Calculated properties

| Crystal | Case | Functional | Remark | Bader charge of the attacked Sn [e] | Bader charge of the leaving O [e] | Bader charge of the molecule's F [e] | Bader charge of the transferred H [e] |
|---|---|---|---|---|---|---|---|
| SnO2 (amorphous) | reaction Sn-O + HF → Sn-F + H-O of one molecule with one Sn-O bond, in the product state for one representative 2.25 Å Sn–O bond, attacked Sn initially coordinated by 6 O, leaving O by 3 Sn at 106° and 118° to that bond | r2SCAN+rVV10 | a learned potential made the glass; other bonds change too; the molecule splits at another bond first | 2.52 | -1.33 | -0.78 | 0.68 |